## VPt₃ (space group Pm3̄m), uniaxial strain ∥ [111]: +2%
MN15-L results
remark: doubtful
mean Fermi velocity: 2.936 10⁵ m/s

## Li₂ZnGeS₄ (space group I4̄2m), cell parameters taken from Li₂ZnGeSe₄
PBEsol+U results
theoretical band gap: 1.59 eV
experimental value: unstrained Li2ZnGeS4 (β, monoclinic, Pc): band gap 3.49 eV